Calculated properties

DFT-LDA predicts that a two-dimensional structure of monoclinic ordered W0.5Mo0.5S2 (space group Cm) (1 monolayer) has a cleavage energy of 0.33 J m-2.
PBE+D3(BJ) predicts that a sheet of InBr3 (space group C2/m) (2 layers) has a cleavage energy of 0.19 J m-2.
revPBE+D3(BJ) predicts that a two-dimensional structure of tetragonal O2PbSn (space group P4/nmm) (number of layers: 3) has a cleavage energy of 0.65 J m-2.
r2SCAN+D3(BJ) gives a two-dimensional structure of monoclinic AsCl2PSn2 (space group Pm) (number of layers: 2) a cleavage energy of 0.30 J m-2.
MACE-MPA-0+D3(BJ) (machine-learned potential) gives a two-dimensional structure of tolbachite (copper dichloride) (space group C2/m) (number of layers: 3) a cleavage energy of 0.19 J m-2.
r2SCAN+D3(BJ) predicts that a two-dimensional structure of orthorhombic Br4Hf2N4TiZr (space group Fmm2) (number of layers: 2) has a cleavage energy of 0.26 J m-2.
PBE+D3(BJ) gives a two-dimensional structure of monoclinic MoS2Se2W (space group Cm) (1 monolayer) a cleavage energy of 0.53 J m-2.
DFT-LDA predicts that a sheet of PbCdTe2 (space group R3m) (2 layers) has a cleavage energy of 0.23 J m-2.
rev-vdW-DF2 gives a sheet of GeBi2Te4 (space group R3m) (1 layer) a cleavage energy of 0.39 J m-2.
PBE+D3(BJ) predicts that a two-dimensional structure of trigonal InScSe3 (space group P3m1) (1 monolayer) has a cleavage energy of 0.44 J m-2.
PBE+D4 gives a two-dimensional structure of Bi2Te3-type indium sesquitelluride (space group R-3m) (number of layers: 2) a cleavage energy of 0.53 J m-2.
SevenNet-0+D3(BJ) (machine-learned potential) predicts that a sheet of Sn5ZnO6 (space group Pmm2) (1 layer) has a cleavage energy of 0.40 J m-2.